DFT-r2SCAN gives Ge migration by the vacancy mechanism in Zr in P63/mmc (on Zr's site, paired with a vacancy of Zr) a transition-state germanium magnetic moment of 0 μB, a relaxation volume at the saddle point of -16.3 Å³ and a shortest Ge–Zr separation in the transition-state geometry of 2.78 Å.